Simulation summary

r²SCAN + spin-orbit coupling predicts that CB electrons in SmMgGa in #189 (remark: The undoped crystal's own electrons and holes change the coefficient by 10 μV/K or more up to 10²¹ per cm³ at 300 K, up to 10²¹ at 600 K and up to 10²¹ at 900 K, and the second set's often at heavier doping and lower temperature too. Those values hang on the overlap, and on giving electrons and holes the same relaxation time. r2SCAN can close a real gap. In the DFT code and without spin-orbit coupling, HSE06 gives these bands no gap) has a thermopower S with 1e+18 carriers/cm³ at 900 K of -35 uV/K, a thermopower S with 1e+19 carriers/cm³ at 900 K of -36 uV/K, a thermopower S with 1e+20 carriers/cm³ at 900 K of -43 uV/K and a thermopower S with 1e+21 carriers/cm³ at 900 K of -71 uV/K.
HSE06 + spin-orbit coupling gives CB electrons in BaMgF4 in #63 a thermopower S with 1e+18 carriers/cm³ at 900 K of -548 uV/K, a thermopower S with 1e+19 carriers/cm³ at 900 K of -352 uV/K and a thermopower S with 1e+20 carriers/cm³ at 900 K of -167 uV/K.
HSE06 + spin-orbit coupling predicts that p-type transport in Ba2SeO5 in #107 (remark: The holes are so heavy that they may hop rather than move in bands, which the calculation assumes) has a thermopower S with 1e+18 carriers/cm³ at 900 K of 824 uV/K, a thermopower S with 1e+19 carriers/cm³ at 900 K of 626 uV/K, a thermopower S with 1e+20 carriers/cm³ at 900 K of 427 uV/K and a thermopower S with 1e+21 carriers/cm³ at 900 K of 227 uV/K.
HSE06 + spin-orbit coupling predicts that CB electrons in ordered MoSe1.5S0.5 in #156 has a thermopower S with 1e+18 carriers/cm³ at 900 K of -683 uV/K, a thermopower S with 1e+19 carriers/cm³ at 900 K of -496 uV/K, a thermopower S with 1e+20 carriers/cm³ at 900 K of -303 uV/K and a thermopower S with 1e+21 carriers/cm³ at 900 K of -139 uV/K.
HSE06 + spin-orbit coupling predicts that CB electrons in YZn3N3 in #194 has a thermopower S with 1e+18 carriers/cm³ at 900 K of -433 uV/K, a thermopower S with 1e+19 carriers/cm³ at 900 K of -242 uV/K and a thermopower S with 1e+20 carriers/cm³ at 900 K of -89 uV/K.
r²SCAN + spin-orbit coupling predicts that p-type transport in wurtz-stannite Ag2CdSiS4 has a thermopower S with 1e+18 carriers/cm³ at 900 K of 692 uV/K, a thermopower S with 1e+19 carriers/cm³ at 900 K of 495 uV/K, a thermopower S with 1e+20 carriers/cm³ at 900 K of 301 uV/K and a thermopower S with 1e+21 carriers/cm³ at 900 K of 130 uV/K.
r²SCAN + spin-orbit coupling gives CB electrons in stannite-type Cu2CdSiTe4 (remark: The undoped crystal's own electrons and holes change the coefficient by 10 μV/K or more up to 10¹⁹ per cm³ at 900 K, and the second set's often at heavier doping and lower temperature too. Those values hang on the gap, and on giving electrons and holes the same relaxation time. r2SCAN usually makes a gap too narrow. HSE06 gives these bands a gap of 1.10 eV) a thermopower S with 1e+18 carriers/cm³ at 900 K of -265 uV/K, a thermopower S with 1e+19 carriers/cm³ at 900 K of -337 uV/K, a thermopower S with 1e+20 carriers/cm³ at 900 K of -169 uV/K and a thermopower S with 1e+21 carriers/cm³ at 900 K of -61 uV/K.
DFT-HSE06 gives CB electrons in KNaNdTaO5 in #129 a thermopower S with 1e+18 carriers/cm³ at 900 K of -626 uV/K, a thermopower S with 1e+19 carriers/cm³ at 900 K of -428 uV/K, a thermopower S with 1e+20 carriers/cm³ at 900 K of -235 uV/K and a thermopower S with 1e+21 carriers/cm³ at 900 K of -76 uV/K.
HSE06 + spin-orbit coupling gives CB electrons in Ge2S3 in #62 a thermopower S with 1e+18 carriers/cm³ at 900 K of -512 uV/K, a thermopower S with 1e+19 carriers/cm³ at 900 K of -506 uV/K, a thermopower S with 1e+20 carriers/cm³ at 900 K of -311 uV/K and a thermopower S with 1e+21 carriers/cm³ at 900 K of -119 uV/K.
HSE06 + spin-orbit coupling predicts that p-type transport in Li2PtF6 in #136 (remark: The holes are so heavy that they may hop rather than move in bands, which the calculation assumes) has a thermopower S with 1e+18 carriers/cm³ at 900 K of 859 uV/K, a thermopower S with 1e+19 carriers/cm³ at 900 K of 661 uV/K, a thermopower S with 1e+20 carriers/cm³ at 900 K of 462 uV/K and a thermopower S with 1e+21 carriers/cm³ at 900 K of 260 uV/K.
DFT-HSE06 predicts that CB electrons in TlNdSe2 in #166 has a thermopower S with 1e+18 carriers/cm³ at 900 K of -735 uV/K, a thermopower S with 1e+19 carriers/cm³ at 900 K of -537 uV/K, a thermopower S with 1e+20 carriers/cm³ at 900 K of -340 uV/K and a thermopower S with 1e+21 carriers/cm³ at 900 K of -151 uV/K.
r²SCAN + spin-orbit coupling gives electrons in Ag2S in P212121 (remark: The undoped crystal's own electrons and holes change the coefficient by 10 μV/K or more up to 10¹⁹ per cm³ at 300 K, up to 10¹⁹ at 600 K and up to 10²⁰ at 900 K, and the second set's often at heavier doping and lower temperature too. Those values hang on the overlap, and on giving electrons and holes the same relaxation time. r2SCAN can close a real gap. HSE06 gives these bands a gap of 0.11 eV) a thermopower S with 1e+18 carriers/cm³ at 900 K of -53 uV/K, a thermopower S with 1e+19 carriers/cm³ at 900 K of -59 uV/K and a thermopower S with 1e+20 carriers/cm³ at 900 K of -84 uV/K.
HSE06 + spin-orbit coupling predicts that holes in Li2CeP2 in P-3m1 has a thermopower S with 1e+18 carriers/cm³ at 900 K of 799 uV/K, a thermopower S with 1e+19 carriers/cm³ at 900 K of 618 uV/K, a thermopower S with 1e+20 carriers/cm³ at 900 K of 422 uV/K and a thermopower S with 1e+21 carriers/cm³ at 900 K of 238 uV/K.
r²SCAN + spin-orbit coupling gives electrons in CaBiO(CO3)F in Pcca a thermopower S with 1e+18 carriers/cm³ at 900 K of -624 uV/K, a thermopower S with 1e+19 carriers/cm³ at 900 K of -426 uV/K, a thermopower S with 1e+20 carriers/cm³ at 900 K of -234 uV/K and a thermopower S with 1e+21 carriers/cm³ at 900 K of -76 uV/K.
HSE06 + spin-orbit coupling gives p-type transport in KPb2Br5 in #140 a thermopower S with 1e+18 carriers/cm³ at 900 K of 788 uV/K, a thermopower S with 1e+19 carriers/cm³ at 900 K of 590 uV/K, a thermopower S with 1e+20 carriers/cm³ at 900 K of 391 uV/K and a thermopower S with 1e+21 carriers/cm³ at 900 K of 189 uV/K.
HSE06 + spin-orbit coupling gives holes in WMo3Se4S4 in P3m1 a thermopower S with 1e+18 carriers/cm³ at 900 K of 430 uV/K, a thermopower S with 1e+19 carriers/cm³ at 900 K of 461 uV/K, a thermopower S with 1e+20 carriers/cm³ at 900 K of 271 uV/K and a thermopower S with 1e+21 carriers/cm³ at 900 K of 113 uV/K.
HSE06 + spin-orbit coupling predicts that p-type transport in Sb2OSeS in #12 has a thermopower S with 1e+18 carriers/cm³ at 900 K of 732 uV/K, a thermopower S with 1e+19 carriers/cm³ at 900 K of 534 uV/K, a thermopower S with 1e+20 carriers/cm³ at 900 K of 337 uV/K and a thermopower S with 1e+21 carriers/cm³ at 900 K of 147 uV/K.
r²SCAN + spin-orbit coupling gives holes in Ti2ReB2 in P4/mbm (remark: The undoped crystal's own electrons and holes change the coefficient by 10 μV/K or more up to 10²¹ per cm³ at 300 K, up to 10²¹ at 600 K and up to 10²¹ at 900 K, and the second set's often at heavier doping and lower temperature too. Those values hang on the overlap, and on giving electrons and holes the same relaxation time. r2SCAN can close a real gap. HSE06 gives these bands no gap) a thermopower S with 1e+18 carriers/cm³ at 900 K of 11 uV/K, a thermopower S with 1e+19 carriers/cm³ at 900 K of 11 uV/K, a thermopower S with 1e+20 carriers/cm³ at 900 K of 11 uV/K and a thermopower S with 1e+21 carriers/cm³ at 900 K of 13 uV/K.
HSE06 + spin-orbit coupling gives CB electrons in ZnSnAsP in #160 a thermopower S with 1e+18 carriers/cm³ at 900 K of -368 uV/K, a thermopower S with 1e+19 carriers/cm³ at 900 K of -298 uV/K and a thermopower S with 1e+20 carriers/cm³ at 900 K of -179 uV/K.
HSE06 + spin-orbit coupling predicts that holes in SrCuInS3 in P21/m has a thermopower S with 1e+18 carriers/cm³ at 900 K of 693 uV/K, a thermopower S with 1e+19 carriers/cm³ at 900 K of 494 uV/K, a thermopower S with 1e+20 carriers/cm³ at 900 K of 294 uV/K and a thermopower S with 1e+21 carriers/cm³ at 900 K of 82 uV/K.
HSE06 + spin-orbit coupling predicts that CB electrons in BaAg2TiSe3S in #1 has a thermopower S with 1e+18 carriers/cm³ at 900 K of -749 uV/K, a thermopower S with 1e+19 carriers/cm³ at 900 K of -561 uV/K, a thermopower S with 1e+20 carriers/cm³ at 900 K of -364 uV/K and a thermopower S with 1e+21 carriers/cm³ at 900 K of -179 uV/K.
HSE06 + spin-orbit coupling gives electrons in SrCd2As2 in P-3m1 a thermopower S with 1e+18 carriers/cm³ at 900 K of -407 uV/K, a thermopower S with 1e+19 carriers/cm³ at 900 K of -238 uV/K and a thermopower S with 1e+20 carriers/cm³ at 900 K of -121 uV/K.
HSE06 + spin-orbit coupling gives p-type transport in ordered W0.5Mo0.5S2 in #164 a thermopower S with 1e+18 carriers/cm³ at 900 K of 580 uV/K, a thermopower S with 1e+19 carriers/cm³ at 900 K of 385 uV/K, a thermopower S with 1e+20 carriers/cm³ at 900 K of 200 uV/K and a thermopower S with 1e+21 carriers/cm³ at 900 K of 82 uV/K.
HSE06 + spin-orbit coupling predicts that holes in Mg3Sn(CO3)4 in R32 (remark: The holes are so heavy that they may hop rather than move in bands, which the calculation assumes) has a thermopower S with 1e+18 carriers/cm³ at 900 K of 812 uV/K, a thermopower S with 1e+19 carriers/cm³ at 900 K of 614 uV/K, a thermopower S with 1e+20 carriers/cm³ at 900 K of 415 uV/K and a thermopower S with 1e+21 carriers/cm³ at 900 K of 212 uV/K.
HSE06 + spin-orbit coupling predicts that CB electrons in KBe2(BO3)F2 in #155 has a thermopower S with 1e+18 carriers/cm³ at 900 K of -567 uV/K, a thermopower S with 1e+19 carriers/cm³ at 900 K of -370 uV/K and a thermopower S with 1e+20 carriers/cm³ at 900 K of -183 uV/K.
r²SCAN + spin-orbit coupling gives holes in Ca5Ge2N6 in C2/c a thermopower S with 1e+18 carriers/cm³ at 900 K of 748 uV/K, a thermopower S with 1e+19 carriers/cm³ at 900 K of 549 uV/K, a thermopower S with 1e+20 carriers/cm³ at 900 K of 352 uV/K and a thermopower S with 1e+21 carriers/cm³ at 900 K of 162 uV/K.
HSE06 + spin-orbit coupling predicts that CB electrons in BiAlTeO6 in #163 has a thermopower S with 1e+18 carriers/cm³ at 900 K of -603 uV/K, a thermopower S with 1e+19 carriers/cm³ at 900 K of -407 uV/K, a thermopower S with 1e+20 carriers/cm³ at 900 K of -230 uV/K and a thermopower S with 1e+21 carriers/cm³ at 900 K of -103 uV/K.
DFT-HSE06 gives p-type transport in NaCl-type DyP a thermopower S with 1e+18 carriers/cm³ at 900 K of -13 uV/K, a thermopower S with 1e+19 carriers/cm³ at 900 K of -12 uV/K, a thermopower S with 1e+20 carriers/cm³ at 900 K of -7 uV/K and a thermopower S with 1e+21 carriers/cm³ at 900 K of 39 uV/K.
HSE06 + spin-orbit coupling gives CB electrons in Sr2CeO4 in #55 (remark: The electrons are so heavy that they may hop rather than move in bands, which the calculation assumes) a thermopower S with 1e+18 carriers/cm³ at 900 K of -847 uV/K, a thermopower S with 1e+19 carriers/cm³ at 900 K of -649 uV/K, a thermopower S with 1e+20 carriers/cm³ at 900 K of -450 uV/K and a thermopower S with 1e+21 carriers/cm³ at 900 K of -251 uV/K.
r²SCAN + spin-orbit coupling predicts that holes in Ba2MgB6O12 in R-3 has a thermopower S with 1e+18 carriers/cm³ at 900 K of 800 uV/K, a thermopower S with 1e+19 carriers/cm³ at 900 K of 602 uV/K, a thermopower S with 1e+20 carriers/cm³ at 900 K of 403 uV/K and a thermopower S with 1e+21 carriers/cm³ at 900 K of 203 uV/K.
HSE06 + spin-orbit coupling gives electrons in CdSiAsP in Cc a thermopower S with 1e+18 carriers/cm³ at 900 K of -563 uV/K, a thermopower S with 1e+19 carriers/cm³ at 900 K of -369 uV/K, a thermopower S with 1e+20 carriers/cm³ at 900 K of -212 uV/K and a thermopower S with 1e+21 carriers/cm³ at 900 K of -111 uV/K.
HSE06 + spin-orbit coupling predicts that CB electrons in cubic YOF in #216 has a thermopower S with 1e+18 carriers/cm³ at 900 K of -826 uV/K, a thermopower S with 1e+19 carriers/cm³ at 900 K of -628 uV/K, a thermopower S with 1e+20 carriers/cm³ at 900 K of -430 uV/K and a thermopower S with 1e+21 carriers/cm³ at 900 K of -239 uV/K.